First-principles data

| crystal | space group | method | result |
|---|---|---|---|
| ordered In<sub>0.25</sub>Ga<sub>0.75</sub> | P6<sub>3</sub>/mmc, no. 194 | r²SCAN | interband ε2 (3 eV) 3.4; interband ε2 (5 eV) 0.87 |
| ordered ScHf<sub>0.75</sub>Zr<sub>0.25</sub>N<sub>2</sub> | R-3m, no. 166 | r²SCAN | interband ε2 (3 eV) 1.6; interband ε2 (5 eV) 5.0 |
| Pd<sub>13</sub>Mg<sub>4</sub>La<sub>6</sub> | Im-3m, no. 229 | r²SCAN | interband ε2 (0.5 eV) 61; interband ε2 (0.75 eV) 39; interband ε2 (1 eV) 26; interband ε2 (1.25 eV) 29; interband ε2 (1.5 eV) 23; interband ε2 (2 eV) 19 |
| ZrRh2Pd | P4/mmm | r²SCAN | interband ε2 (0.5 eV) 24; interband ε2 (0.75 eV) 39; interband ε2 (1 eV) 36; interband ε2 (1.25 eV) 33; interband ε2 (1.5 eV) 23; interband ε2 (2 eV) 17 |
| In<sub>6</sub>Ir<sub>4</sub>Sr | I-42m, no. 121 | r²SCAN | interband ε2 (0.5 eV) 70; interband ε2 (0.75 eV) 44; interband ε2 (1 eV) 24; interband ε2 (1.25 eV) 23; interband ε2 (1.5 eV) 18; interband ε2 (2 eV) 12 |
| Sr2MgCu3As4 | P-4m2 | r²SCAN | interband ε2 (3 eV) 13; interband ε2 (5 eV) 8.6 |
| Gd3GaO | Pm-3m | r²SCAN | interband ε2 (3 eV) 10; interband ε2 (5 eV) 6.5 |
| Al<sub>3</sub>MgCa<sub>3</sub>Ge<sub>2</sub> | P-62m, no. 189 | r²SCAN | interband ε2 (3 eV) 15; interband ε2 (5 eV) 4.6 |
| Ir<sub>4</sub>Ca<sub>3</sub>Si<sub>4</sub> | Immm, no. 71 | r²SCAN | interband ε2 (3 eV) 11; interband ε2 (5 eV) 5.9 |
| Pt<sub>8</sub>Sc | I4/mmm, no. 139 | r²SCAN | interband ε2 (3 eV) 16; interband ε2 (5 eV) 6.8 |
| Zn<sub>3</sub>Sr<sub>3</sub>Ge<sub>2</sub> | Cmcm, no. 63 | r²SCAN | interband ε2 (0.5 eV) 24; interband ε2 (0.75 eV) 23; interband ε2 (1 eV) 17; interband ε2 (1.25 eV) 20; interband ε2 (1.5 eV) 16; interband ε2 (2 eV) 17 |
| Y3Rh8Sn | R3m | r²SCAN | interband ε2 (0.5 eV) 96; interband ε2 (0.75 eV) 69; interband ε2 (1 eV) 57; interband ε2 (1.25 eV) 45; interband ε2 (1.5 eV) 50; interband ε2 (2 eV) 26 |
| Sc4Ru2CuGa | R-3m | r²SCAN | interband ε2 (0.5 eV) 51; interband ε2 (0.75 eV) 53; interband ε2 (1 eV) 28; interband ε2 (1.25 eV) 18; interband ε2 (1.5 eV) 13; interband ε2 (2 eV) 12 |
| Y2In3Al3 | Pmmm | r²SCAN | interband ε2 (0.5 eV) 21; interband ε2 (0.75 eV) 12; interband ε2 (1 eV) 16; interband ε2 (1.25 eV) 23; interband ε2 (1.5 eV) 40; interband ε2 (2 eV) 40 |
| AuPd<sub>5</sub>Sc<sub>2</sub> | Pbam, no. 55 | r²SCAN | interband ε2 (3 eV) 14; interband ε2 (5 eV) 7.4 |
| SrRhP | P213 | r²SCAN | interband ε2 (3 eV) 11; interband ε2 (5 eV) 5.9 |
| In<sub>5</sub>Ag<sub>2</sub> | I4/mmm, no. 139 | r²SCAN | interband ε2 (3 eV) 4.1; interband ε2 (5 eV) 1.5 |
| Al<sub>2</sub>Ru<sub>3</sub>La<sub>5</sub> | I2<sub>1</sub>3, no. 199 | r²SCAN | interband ε2 (3 eV) 17; interband ε2 (5 eV) 7.0 |
| HfSc<sub>4</sub>N<sub>5</sub> | Immm, no. 71 | r²SCAN | interband ε2 (0.5 eV) 4.4; interband ε2 (0.75 eV) 1.3; interband ε2 (1 eV) 0.54; interband ε2 (1.25 eV) 0.28; interband ε2 (1.5 eV) 0.16; interband ε2 (2 eV) 0.09 |
| Sc<sub>2</sub>Si | P-62m, no. 189 | r²SCAN | interband ε2 (0.5 eV) 18; interband ε2 (0.75 eV) 17; interband ε2 (1 eV) 15; interband ε2 (1.25 eV) 14; interband ε2 (1.5 eV) 20; interband ε2 (2 eV) 18 |
| Co<sub>5</sub>Mn<sub>3</sub> | Cmmm, no. 65 | r²SCAN | interband ε2 (3 eV) 19; interband ε2 (5 eV) 6.9 |
| W<sub>3</sub>Ti<sub>2</sub>As<sub>4</sub> | Cm, no. 8 | r²SCAN | interband ε2 (0.5 eV) 65; interband ε2 (0.75 eV) 43; interband ε2 (1 eV) 39; interband ε2 (1.25 eV) 30; interband ε2 (1.5 eV) 24; interband ε2 (2 eV) 21 |
| ordered CaAu<sub>2</sub>Sn<sub>0.5</sub>Ge<sub>1.5</sub> | P-4m2, no. 115 | r²SCAN | interband ε2 (3 eV) 13; interband ε2 (5 eV) 6.1 |
| Cu<sub>2</sub>PtMg<sub>3</sub> | P-3m1, no. 164 | r²SCAN | interband ε2 (3 eV) 5.8; interband ε2 (5 eV) 3.7 |
| V2RhPd2 | I4/mmm | r²SCAN | interband ε2 (0.5 eV) 89; interband ε2 (0.75 eV) 82; interband ε2 (1 eV) 55; interband ε2 (1.25 eV) 45; interband ε2 (1.5 eV) 40; interband ε2 (2 eV) 34 |
| Zn<sub>4</sub>Pd<sub>4</sub>Ba<sub>3</sub> | I-43m, no. 217 | r²SCAN | interband ε2 (3 eV) 10; interband ε2 (5 eV) 4.5 |
| InIr<sub>2</sub>B | Imm2, no. 44 | r²SCAN | interband ε2 (3 eV) 12; interband ε2 (5 eV) 12 |
| Ga<sub>3</sub>PtY<sub>3</sub>Si<sub>2</sub> | P-62m, no. 189 | r²SCAN | interband ε2 (3 eV) 20; interband ε2 (5 eV) 9.6 |
| WSc | P4/nmm, no. 129 | r²SCAN | interband ε2 (0.5 eV) 60; interband ε2 (0.75 eV) 37; interband ε2 (1 eV) 48; interband ε2 (1.25 eV) 41; interband ε2 (1.5 eV) 27; interband ε2 (2 eV) 19 |
| AlPt<sub>3</sub>Y<sub>2</sub> | P6<sub>3</sub>/mmc, no. 194 | r²SCAN | interband ε2 (3 eV) 15; interband ε2 (5 eV) 7.3 |
| BiCrS2 | R-3m | r²SCAN | interband ε2 (3 eV) 12; interband ε2 (5 eV) 7.0 |
| BiPd<sub>4</sub>Mg<sub>2</sub>Sb | R-3m, no. 166 | r²SCAN | interband ε2 (3 eV) 13; interband ε2 (5 eV) 6.2 |